Computed values

Formula & Space group & System & Functional & Volume [Å³/atom] \\
\hline
BaCdPF & P4/nmm & - & DFT-PBE & 23.0 \\
SrPbTi$_2$O$_6$ & I$\bar{4}$2m & (110) plane strained biaxially by +0.75% & DFT-PBE & 12.5 \\